First-principles data

Task: estimate the r²SCAN result for cubic CaPdF6 (Fm-3m, No. 225).
Answer: density 3.04 g/cm³, energy relative to the most stable decomposition products 27 meV atom⁻¹ and cohesive energy 3.93 eV per atom
Experiment gives CaPdF6 (LiSbF6 type, R-3) a density of 3.8 g/cm³ (direct density measurement).